Calculated properties

At the HISS level, an interstitial O2 molecule in amorphous In-Ga-Zn oxide (In:Ga:Zn = 1:3:6) (at a site beside a void where it rests at charge 0 as a triplet O2 molecule, with O bonded to no metal, and O bonded to Zn at 2.43 Å) (remark: a learned potential made the glass; not checked against measurements, and a related check on crystals missed; one site in one model) shows an effective correlation energy U of 0.16 eV.
According to HISS, a threefold-coordinated Ge atom with one dangling bond and three Ge neighbours, near the interface between GeO₂ and Ge(001) (model no. 2) (located in Ge, interface 2 at a distance of 0.0 Å) (remark: one site in one model; the same calculation in HSE06 failed its lab check on Si and SiC) has an effective correlation energy U (charge 0) of 0.56 eV.
At the r²SCAN level, an O vacancy near the interface of monoclinic HfO2(001) on amorphous SiO2 (0.2 Å into the monoclinic HfO2 from interface 1, at a site bonded to 2 Hf + 1 Si) (remark: one site in one model; a lower electronic state wasn't relaxed; the same calculation in HSE06 missed its lab check) shows an effective correlation energy U (charge -1) of 0.32 eV.
At the HSE06 (relaxed in HSE06) level, an interstitially incorporated O₂ molecule in amorphous indium-zinc oxide (In:Zn molar ratio of 5:1) (at a site beside a void where it rests at charge 0 as a triplet O2 molecule, with O bonded to In at 2.65 Å, and O bonded to In at 2.54 Å) (remark: a learned potential made the glass; not checked against measurements, and a related check on crystals missed; one site in one model) shows an effective correlation energy U of 1.04 eV.
According to HSE06 (relaxed in HSE06), amorphous indium gallium oxide (In:Ga = 3:1 in atomic ratio) with interstitial oxygen (at a site where it relaxes in charge state 0 to a peroxide ion, with O–In bonds of 2.12 and 2.24 Å on one O and 2.20 and 2.28 Å on the other) (remark: a learned potential made the glass; not checked against measurements, and a related check on crystals missed; one site in one model) has an effective correlation energy U of -0.80 eV.
According to r²SCAN, an interface-adjacent O vacancy for o-Hf₀.₅Zr₀.₅O₂(100) on a-SiO₂ (d = 3.0 Å from interface 1 into the orthorhombic Hf₀.₅Zr₀.₅O₂ layer, nearest neighbours 2 Hf, 2 Zr) (remark: one site in one model; a nearby site is lower; a lower state of another sort isn't counted; the same calculation in HSE06 missed its lab check) has an effective correlation energy U (charge +1) of 0.13 eV.
At the DD-PBE0 level, interstitial O in amorphous InGaZnO₄ (cooling rate of 3 × 10¹² K/s) (site hosting a peroxide anion at net defect charge 0, cation–O distances 2.05 Å (Zn), 2.24 and 2.26 Å (both In) for one atom, 2.13 and 2.17 Å (both In) for the other) (remark: a learned potential made the glass; not checked against measurements, and a related check on crystals missed; a single hole may be bound too weakly; one site in one model; includes a lasting rearrangement of the glass) shows an effective correlation energy U of -1.09 eV.
At the DD-PBE0 level, an interstitially incorporated O₂ molecule in amorphous indium-gallium oxide (In:Ga molar ratio of 1:5) (site by a void, relaxed structure for q = 0: triplet O₂, r(O–Ga) = 2.34 Å at one end, no O–metal bond at the other) (remark: a learned potential made the glass; not checked against measurements, and a related check on crystals missed; one site in one model) shows an effective correlation energy U of 0.78 eV.
According to HISS, an interstitially incorporated O₂ molecule in amorphous indium-zinc oxide (In:Zn molar ratio of 1:3) (site by a void, relaxed structure for q = 0: triplet O₂, r(O–Zn) = 2.30 Å at one end, no O–metal bond at the other) (remark: a learned potential made the glass; not checked against measurements, and a related check on crystals missed; one site in one model) has an effective correlation energy U of 0.15 eV.
At the HSE06 level, interstitial hydrogen near the interface between amorphous HfO₂ and the underlying amorphous InGaZnO₄ (distance to interface 1 = 0.3 Å, in a-HfO₂, CN(O) = 1 at q = +1, CN(In) = 1 and CN(Zn) = 1 at q = -1) (remark: one site in one model; its depth differs with its charge; this method missed its lab check) shows an effective correlation energy U (charge 0) of -5.07 eV.
According to TASK, the H interstitial near the SiO₂/4H-SiC(11̄00) interface (2.0 Å into the 4H-SiC from interface 1, bonded to 1 C + 1 Si at charge +1, bonded to 1 C at charge -1) (remark: one site in one model; the same calculation in HSE06 missed its lab check) has an effective correlation energy U (charge 0) of -0.57 eV.
At the r²SCAN level, the nitrogen-on-oxygen substitutional defect in amorphous indium-gallium-zinc oxide (In:Ga:Zn molar ratio of 2:3:1) (site: O, original bonds: O–Ga 1.83 Å, O–Ga 1.87 Å, O–In 2.16 Å) (remark: a learned potential made the glass; not checked against measurements, and a related check on crystals missed; a single hole may be bound too weakly; one site in one model) shows an effective correlation energy U of 0.09 eV.
According to HISS, interstitial O in amorphous In-Ga-Zn-O with an In:Ga:Zn atomic ratio of 1:4:1 (site relaxing to a peroxide at q = 0, d(O–Ga) = 1.96 Å and d(O–In) = 2.28 Å on the first O, d(O–Ga) = 1.97, 2.11 Å on the second) (remark: a learned potential made the glass; not checked against measurements, and a related check on crystals missed; a single hole may be bound too weakly; one site in one model) has an effective correlation energy U of -1.56 eV.
According to HSE06, a single silicon vacancy near the boundary between SiO₂ and (110) Si₀.₇₅Ge₀.₂₅ epitaxially strained to Si (distance into Si₀.₇₅Ge₀.₂₅ from interface 2: 4.5 Å, first coordination shell of 1 Ge and 3 Si) (remark: one site in one model; a broken-symmetry spin state; this method missed its lab check) has an effective correlation energy U (charge 0) of 0.63 eV.
According to DD-PBE0, the N-for-O substitution in amorphous In-Zn oxide with 1 In to every 5 Zn (O site, originally CN = 4 with r(O–Zn) = 1.94, 1.94, 2.03, 2.14 Å) (remark: a learned potential made the glass; not checked against measurements, and a related check on crystals missed; a single hole may be bound too weakly; one site in one model) has an effective correlation energy U of 0.07 eV.
According to HISS, interstitial molecular O₂ in amorphous In-Ga-Zn-O with In:Ga:Zn of 10:1:1 (site bordering a void, molecular O₂ with S = 1 for q = 0, O–Zn bond length 2.49 Å, other O without metal bonds) (remark: a learned potential made the glass; not checked against measurements, and a related check on crystals missed; one site in one model; includes a lasting rearrangement of the glass) has an effective correlation energy U of -0.72 eV.